ωB97M-V//ωB97X-D3(BJ) gives gaseous MnCp(CO)(PH3) (name: carbonyl(cyclopentadienyl)(phosphine)manganese) (remark: a ground state's spin is unsure) a Mn 3d character of the vertically ionized orbital of 76 %, a C 2p character of the vertically ionized orbital of 14 %, an O 2p character of the vertically ionized orbital of 8 % and an RMS radius of the orbital vacated by vertical ionization of 1.4 Å.